Calculated properties

We ran HSE06 on r2SCAN geometries on a Zn atom (bonded to 4 O at 1.99 to 2.13 Å) in low-density amorphous InGaZnO4 (4.75 g/cm³) (quenched structure 7, no defects) (remark: such values missed their lab check; a learned potential made the glass; the sign means little, as η is near 1) and found that its C_Q(⁶⁷Zn) is -15.8 MHz.
When a Zn atom (bonded to 4 O; 3.44 Å from the defect) at interstitial H (charge -1; as H on metal; nearest metals Zn at 1.7 Å, In at 2.0 Å, In at 2.6 Å, Zn at 3.0 Å and Ga at 3.1 Å) in amorphous indium gallium zinc oxide with an atomic ratio of In:Ga:Zn = 5:1:6 is calculated with HSE06 on r2SCAN geometries (remark: such values missed their lab check; a learned potential made the glass; usually not the lowest form at this charge), the C_Q(⁶⁷Zn) is -17.6 MHz.